Calculated properties

| Formula | Case | Method | Remark | Result |
|---|---|---|---|---|
| V_N near the interfaces of SiO2 on polar-terminated GaN | 5.9 Å into the GaN from interface 2, the N face, (000-1), of GaN against SiO2, at a site bonded to 4 Ga | hybrid DFT (HSE06) | one site in one model; not converged with the cell's size; this method missed its lab check | ε(+3/+1) − E_VBM, GaN 0.50 eV; Ec − E(+3/+1), GaN 2.71 eV; (+3/+1) charge transition level above the VBM of amorphous SiO2 1.58 eV; depth of the (+3/+1) defect level below the conduction band edge of amorphous SiO2 5.89 eV |
| C on Ga's site with added H near the interface of Al2O3 on GaN(0001) | 1.3 Å into the GaN from interface 1, the Ga face, (0001), of GaN against Al2O3 | HISS | one site in one model; the passivant doesn't stay bonded at the defect; includes a wider rearrangement of the stack; the same calculation in HSE06 missed its lab check | ε(0/-2) − E_VBM, GaN 3.82 eV |
| V_N near the interfaces of Si3N4 on polar-terminated GaN | 1.4 Å into the GaN from interface 1, the Ga face, (0001), of GaN against Si3N4 | HISS | one site in one model; a metastable level in HSE06; the defect moves or rebonds away from this site; the same calculation in HSE06 missed its lab check | ε(0/-1) − E_VBM, GaN 2.59 eV |
| an O vacancy with added N near the interface of Al2SiO5 on GaN(0001) | 0.8 Å into the amorphous Al2SiO5 from interface 1, the Ga face, (0001), of GaN against Al2SiO5 | hybrid DFT (HSE06) | one site in one model; a metastable level; this method missed its lab check | ε(+2/+1) − E_VBM, GaN 1.73 eV; ε(+1/0) − E_VBM, GaN 0.78 eV |
| Ga dangling bond (backed by three N) with Si in place of the Ga near the interface of HfO2 on GaN(0001) | 0.7 Å into the GaN from interface 1, the Ga face, (0001), of GaN against HfO2 | HISS | one site in one model; the same calculation in HSE06 missed its lab check | ε(+2/+1) − E_VBM, GaN 2.39 eV; ε(+1/0) − E_VBM, GaN 3.23 eV |
| V_Ga near the interface of pseudomorphic Al0.25Ga0.75N on GaN(0001) | 1.6 Å into the Al0.25Ga0.75N from interface 1, the Ga face, (0001), of GaN against Al0.25Ga0.75N, at a site bonded to 4 N | HISS | one site in one model; a metastable level in HSE06; the defect moves or rebonds away from this site; a broken-symmetry spin state; the same calculation in HSE06 missed its lab check | ε(+2/+1) − E_VBM, GaN 0.56 eV |